DFT results

- alpha-quartz SiO2 (P3221), Zr on Si's site next to interstitial H, net spin 1 μB at charge 0 and 0 μB at charge -1, in a metastable form at charge 0: DD-r²SCAN (remark: one charge is never the lowest (negative U); one vibration describes it poorly; such values missed their lab check) Huang–Rhys factor in charge state 0, starting from the geometry of charge state -1 70, effective phonon frequency ħΩ for charge state 0 in the 0/-1 configuration coordinate diagram 30 meV, Huang–Rhys factor in charge state -1, starting from the geometry of charge state 0 51, effective phonon frequency ħΩ for charge state -1 in the 0/-1 configuration coordinate diagram 60 meV, free-to-bound emission linewidth at 0 K (electron capture in charge state 0) 0.62 eV, luminescence band width at 0 K for capture of a hole by the defect with charge -1 0.72 eV
- β-Si3N4, silicon-site carbon paired with silicon-site germanium, net spin moment: 0 μB for charge -2, 1 μB for charge -3, metastable defect configuration for charge -2: r2SCAN meta-GGA (remark: one charge is never the lowest (negative U); one vibration describes it poorly; from an extrapolated curve; such values missed their lab check) Huang–Rhys factor in charge state -3, starting from the geometry of charge state -2 51